DFT results

[GGA-PBEsol] TaNbSi (space group #69): resistivity at 300 K = 39.0 μΩ cm
[r²SCAN] WTa (space group Fd-3m) (remark: doubtful: two programs disagree under PBEsol): resistivity at 300 K = 7.1 μΩ cm